1. B2AsP (space group P-4m2), 3 + 3 superlattice: LDA mean electron effective mass 0.33 m_e
2. ZnHfO₃ (space group R3c, no. 161): r2SCAN mean electron effective mass 0.41 m_e
3. Y2H2ClI3 (space group P3m1): LDA mean electron effective mass 0.83 m_e
4. Zn₂HfSnO₆ (space group R3, no. 146), m/n superlattice, m = 1, n = 1: optB86b-vdW+U mean electron effective mass 0.30 m_e
5. wurtzite-derived Mg₂SbN₃: r2SCAN mean electron effective mass 0.23 m_e
6. RhBiS (space group P2₁3, no. 198): vdW-DF2 mean electron effective mass 0.45 m_e
7. Ba₂SrMgSe₂S₂ (space group Pm, no. 6), m/n superlattice, m = 1, n = 1: HSE06 mean electron effective mass 0.43 m_e
8. Ga2AsP (space group Pca21), 2 + 2 superlattice: PBEsol mean electron effective mass 0.15 m_e
9. MgSnN₂ (space group Cm, no. 8): AK13 mean electron effective mass 0.23 m_e
10. Y₂CuAgO₄ (space group P-3m1, no. 164), m/n superlattice, m = 2, n = 2: BEEF-vdW mean electron effective mass 1.15 m_e
11. Mg3ZnSe4 (space group P-43m): PBEsol+D3 mean electron effective mass 0.17 m_e
12. Ca2Mg2TaNbN6 (space group C2), 1 + 1 superlattice: MS-B86bl mean electron effective mass 0.59 m_e
13. CaBiSbO4 (space group C2/m), 2 + 2 superlattice: AM05 mean electron effective mass 0.63 m_e
14. NbCoSi (space group F-43m): MS-B86bl mean electron effective mass 0.23 m_e
15. SrLiCuO₂ (space group Imma, no. 74), m/n superlattice, m = 1, n = 1: optB88-vdW mean electron effective mass 0.88 m_e
16. Cu2CrSbTe4 (space group R-3m), 1 + 1 superlattice: r2SCAN (remark: doubtful: the gap is so narrow that the bands may be inverted) mean electron effective mass 0.44 m_e